Within MS-PBEl, NiPdCu4Zn6 (space group I4/mmm, #139) (remark: doubtful: it includes the strain energy of another functional's geometry) is found to have an energy of mixing from NiCu2Zn3 and PdCu2Zn3 in the P4/mmm structure of 12.51 meV/atom.